First-principles data

1. Ga2AsSb in R3m, neutral Sb vacancy (site 1 of 2), 32-atom cell: r²SCAN+D3(BJ)-ATM DOS within ~0.4 eV of EF 0.107 states/eV per atom
2. BaSrHf2O6 in No. 123: DFT (PBE) ρ_calc 7.716 g/cm^3, average nearest-neighbor distance 2.261 angstrom, a 5.910 angstrom, c-axis length 4.177 angstrom, Hf–neighbour distance averaged over the 6 closest atoms 2.089 angstrom
3. TiO in P-6m2, (11-20) surface, 4.2 Å film: PBEsol+U vacuum work function 3.57 eV; vs experiment: TiO (phase not stated): work function = 4.7 eV (photoemission spectroscopy)
4. AuAg3 (11-20) surface in No. 166, d_slab = 5.9 Å: DFT (PBE) (remark: doubtful: the k-mesh, or the interpolation on it, may be too coarse) DOS within ~0.2 eV of EF 0.427 states/eV per atom